| crystal | system | theory | remark | result |
|---|---|---|---|---|
| α-cristobalite SiO2(101) with 4.9 F per nm² | etch step (*O)3SiF + ClF3(g) → (*O)2SiF2 + *OClF2 (ClF3 breaking the Si-O back bond), 1.63 nm² cell | r²SCAN+rVV10 | - | computed electronic gap of the thin slab model with surface-bound products, counting surface states 3.35 eV |
| β-Si₃N₄(0001) with 6.0 × 10¹⁴ F/cm² and 6.0 × 10¹⁴ NH/cm² | etch step (*N)2SiF2 + COF2(g) → (*N)SiF3 + *N(COF) (COF2 breaking the Si-N back bond; once the site has reacted with 1 HF; the site also has a dative bond to *NH2), 1.50 nm² surface cell | HSE06-D3(BJ)//r²SCAN+rVV10 | one edge is a state of the slab's back | computed band gap of the thin slab before the reaction step, including surface states 5.00 eV; pre-reaction highest occupied energy level of the slab with respect to vacuum -7.13 eV; E_LUMO − E_vac of the slab before reaction -2.13 eV; computed thin-slab band gap including surface states at the transition state 4.97 eV; computed electronic gap of the thin slab model with surface-bound products, counting surface states 4.97 eV |
| Ge(111), with one H on each top Ge atom | etch step (*Ge)SiI3 → *GeI + SiI2(g) (SiI2 leaving), 1.25 nm² cell | HSE06-D3(BJ)//r²SCAN+rVV10 | its k-points omit Γ, so the gap may be too wide | computed band gap of the thin slab before the reaction step, including surface states 1.82 eV; pre-reaction highest occupied energy level of the slab with respect to vacuum -5.10 eV; E_LUMO − E_vac of the slab before reaction -3.28 eV; computed HOMO–LUMO gap of the thin slab after the step (including surface states, any gaseous product removed) 1.82 eV; highest occupied energy level of the slab relative to vacuum after the reaction step and removal of any gaseous product -5.13 eV; vacuum-referenced energy of the slab's lowest unoccupied state after reaction and desorption of any volatile product -3.31 eV |
| (2×1)-reconstructed Si₀.₅Ge₀.₅(100) surface with each dimer atom terminated by one fluorine atom | etch step (*Si)GeF3 + HF(g) → *SiH + GeF4(g) (HF breaking the last Ge-Si back bond; once the site has reacted with 2 F2), at the Ge that starts bonded to F at 1.70, F at 1.76, F at 1.76, F at 2.27 and Si at 2.37 Å, whose 2.37 Å bond breaks, 1.22 nm² cell | HSE06-D3(BJ)//r²SCAN+rVV10 | its k-points omit Γ, so the gap may be too wide; one random arrangement of the alloy | computed band gap of the thin slab before the reaction step, including surface states 2.08 eV; pre-reaction highest occupied energy level of the slab with respect to vacuum -7.63 eV; E_LUMO − E_vac of the slab before reaction -5.55 eV; computed thin-slab band gap including surface states at the transition state 2.07 eV |
| H/Si(110) at a coverage of one H on every top-layer Si atom | etch step (*Si)(*SiH)SiF2 + F(g) → (*Si)SiF3 + *SiH• (F• breaking the Si-Si chain bond; once the site has reacted with 1 HF), 1.25 nm² surface cell | HSE06-D3(BJ)//r²SCAN+rVV10 | its k-points omit Γ, so the gap may be too wide | computed band gap of the thin slab before the reaction step, including surface states 2.49 eV; pre-reaction highest occupied energy level of the slab with respect to vacuum -5.75 eV; E_LUMO − E_vac of the slab before reaction -3.26 eV |